Calculated properties

| Crystal | Space group | Method | Result |
|---|---|---|---|
| Cu4MgCd3Bi4 | P-43m | r²SCAN | mass density 8.992 g/cm^3; mean distance to the closest neighbouring atom 2.789 Å; lattice parameter a 6.448 Å; average distance from the Mg site to its 4 nearest neighbors 2.802 Å |
| Ag2InGaO4 | P312, trigonal | PBEsol+D3 | theoretical band gap E_g 0.41 eV |